Calculated properties

Crystal; Space group; Method; Result
Cs2KLaF6; #14; r2SCAN with spin–orbit coupling; "spin splitting ΔE_VB 0.00 meV; VB spin-splitting coefficient α 0.00 eV Å; energy separation of the spin-split conduction bands 0.00 meV; CB spin-splitting coefficient α 0.00 eV Å"
Hf6CuZn5; #71; DFT-r2SCAN; calculated band-gap energy 0.00 eV
BaZnPF; #129; r2SCAN shifted to the HSE06 gap; "calculated E_onset − E_g 1.44 eV; photon energy hν at the 10 per micron onset of direct absorption 3.50 eV; optical absorption coefficient for vertical transitions at a wavelength of 589 nm 0.19 per μm; maximum theoretical PV efficiency for a 0.5-micrometer-thick absorber (direct absorption only) 6.0 %"
LaRhIr; Imma; DFT-r2SCAN; ρλ figure of merit along the worst transport axis 23.0 ×10⁻¹⁶ Ω m²
KY2CuBr8; #2; r2SCAN+rVV10; "V_zz at the K nucleus 1.97 ×10²¹ V/m²; electric field gradient asymmetry η at the potassium nucleus 0.93; magnitude of e²qQ/h at the K site 2.88 MHz; maximum potassium nuclear quadrupole resonance (NQR) frequency 1.63 MHz; V_zz at the Y nucleus -4.51 ×10²¹ V/m²; electric field gradient asymmetry η at the yttrium nucleus 0.75"
RuSeS; #43; r2SCAN with spin–orbit coupling; "spin splitting ΔE_VB 2 meV; energy separation of the spin-split conduction bands 2 meV"
GaCrTiO6; #102; r2SCAN+U; "n(Ti 3d) per atom summed over filled states 1.8; occupied Ti 3d band center relative to the valence band maximum -3.85 eV; n(O 2p) per atom summed over filled states 4.8; occupied O 2p band center relative to the valence band maximum -3.19 eV"
BaMgZn2F8; #2; DFT-r2SCAN; "bulk/shear modulus ratio 2.19; longitudinal sound velocity 4.50 km/s; S-wave velocity V_S 2.40 km/s; average sound velocity 2.68 km/s; Θ_D 330 K; minimal lattice thermal conductivity (k_min) 0.89 W/(m·K)"
Ca3RhCu3; #12; DFT-r2SCAN; "orbital-resolved DOS at E_F for Ca 3d (eV⁻¹ per Ca atom) 0.28; orbital-resolved DOS at E_F for Rh 4d (eV⁻¹ per Rh atom) 0.46; orbital-resolved DOS at E_F for Cu 3d (eV⁻¹ per Cu atom) 0.073"
YCrTaO6; P-31c; r2SCAN+U; "band-gap shift per unit pressure 4.7 meV/GPa; calculated slope of E_g versus the natural logarithm of volume -0.78 eV; calculated volume deformation potential of the minimum direct band gap 0.04 eV; d ln μ/d ln V of the magnetic moment μ 0.35; bulk modulus B 165 GPa"
Y13Ag2; #2; DFT-r2SCAN; "Bader partial charge averaged over Y sites 0.36 e; Bader partial charge averaged over Ag sites -2.29 e"
MnCoRuAl; #216; DFT-r2SCAN; "n(Mn 3d) per atom summed over filled states 5.6; centroid of the occupied Mn 3d PDOS (E_F = 0) -2.55 eV; n(Co 3d) per atom summed over filled states 7.9; centroid of the occupied Co 3d PDOS (E_F = 0) -1.82 eV; n(Ru 4d) per atom summed over filled states 7.6; centroid of the occupied Ru 4d PDOS (E_F = 0) -2.55 eV"
Ca2AuAl3; P63/mmc; DFT-r2SCAN; "nearest-neighbour Au–Al distance 2.77 Å; nearest-neighbour Ca–Al distance 3.21 Å"
BaPtF; #166; DFT-r2SCAN; "density of states effective mass for electrons 0.37 m_0; effective density of states in the conduction band at 300 K 5.7e+18 per cm³; energy separation between the two lowest conduction bands 2.81 eV; effective mass of holes 1.0 m_0; m_h* (DOS) 5.4 m_0; N_V (300 K) 3.1e+20 per cm³"
(C4H4N2)(C6H2O2F4); #2; r2SCAN+rVV10; "magnitude of e²qQ/h at the N site 4.53 MHz; maximum nitrogen nuclear quadrupole resonance (NQR) frequency 3.92 MHz"
MnGaCr4S8; #216; DFT-r2SCAN; Fermi-level density of states 0.34 per eV per atom
PdAgZn2; #10; DFT-r2SCAN; "ε_2 at 0.5 eV excluding the intraband (Drude) term 92; ε_2 at 0.75 eV excluding the intraband (Drude) term 31; ε_2 at 1 eV excluding the intraband (Drude) term 17; ε_2 at 1.25 eV excluding the intraband (Drude) term 8.6; ε_2 at 1.5 eV excluding the intraband (Drude) term 5.8; ε_2 at 2 eV excluding the intraband (Drude) term 3.8"
MgMnPt4Al2; #166; DFT-r2SCAN; "ρλ figure of merit along the worst transport axis 9.95 ×10⁻¹⁶ Ω m²; transport spin polarization P_t 13 %"
Co3Zn2Ge2; #166; DFT-r2SCAN; enthalpy of formation -0.02 eV/atom
NiZnSi; #62; DFT-r2SCAN; "Bader partial charge averaged over Ni sites -0.58 e; Bader partial charge averaged over Zn sites 0.39 e; Bader partial charge averaged over Si sites 0.19 e"
Rb2PbGeCl6; #1; r2SCAN+rVV10 shifted to the HSE06 gap; "static index of refraction (electronic only) 2.01; ion-clamped dielectric constant 4.02; 589 nm refractive index 2.15; long-wavelength birefringence 0.071; birefringence (λ = 589 nm) 0.140; photon energy hν at the 1 per micron onset of direct absorption 2.44 eV"
Zr5Sb; C2/m; DFT-r2SCAN; "Re(ε) at 633 nm -3.0; absorptive part ε_2 of the complex permittivity for 633 nm light 21"
Ba3TeS2; #164; r2SCAN+rVV10; calculated lowest direct bandgap including spin-orbit interaction 2.03 eV
Mn3Pt4Cu; #47; DFT-r2SCAN; "n(Mn 3d) per atom summed over filled states 5.5; centroid of the occupied Mn 3d PDOS (E_F = 0) -3.16 eV; n(Pt 5d) per atom summed over filled states 9.1; centroid of the occupied Pt 5d PDOS (E_F = 0) -3.42 eV; n(Cu 3d) per atom summed over filled states 9.7; centroid of the occupied Cu 3d PDOS (E_F = 0) -2.51 eV"
Au6InAl; #12; DFT-r2SCAN; "n(Al 3p) per atom summed over filled states 2.3; centroid of the occupied Al 3p PDOS (E_F = 0) -4.59 eV"
LuNi7O12; #204; r2SCAN+U; "n(Lu 5d) per atom summed over filled states 1.1; centroid of the occupied Lu 5d PDOS (E_F = 0) -3.85 eV; n(Lu 4f) per atom summed over filled states 14; centroid of the occupied Lu 4f PDOS (E_F = 0) -3.36 eV; n(Ni 3d) per atom summed over filled states 8.0; centroid of the occupied Ni 3d PDOS (E_F = 0) -4.00 eV"
ZrRhZn; Cmcm; DFT-r2SCAN; "closest Zn–Zn contact distance 2.61 Å; nearest-neighbour Rh–Zn distance 2.64 Å; nearest-neighbour Zr–Rh distance 2.74 Å"
CsC4O3N2H4I; #2; DFT-r2SCAN; "bulk/shear modulus ratio 2.06; longitudinal sound velocity 2.70 km/s; S-wave velocity V_S 1.47 km/s; average sound velocity 1.64 km/s; Θ_D 194 K; minimal lattice thermal conductivity (k_min) 0.50 W/(m·K)"
La4SnGe; #11; DFT-r2SCAN; volume per atom 31.7 Å³ per atom
BaCa3Pt; #31; r2SCAN+rVV10; "V_zz at the Ba nucleus -3.21 ×10²¹ V/m²; electric field gradient asymmetry η at the barium nucleus 0.75; magnitude of e²qQ/h at the Ba site 18.3 MHz; maximum barium nuclear quadrupole resonance (NQR) frequency 9.96 MHz"
Zr3MoMn8; P1; DFT-r2SCAN; Mo local moment 0.15 μ_B
LiCuIn2Se4; #82; r2SCAN+rVV10; "Bader partial charge averaged over Li sites 0.88 e; Bader partial charge averaged over Cu sites 0.42 e; Bader partial charge averaged over In sites 1.13 e; Bader partial charge averaged over Se sites -0.89 e"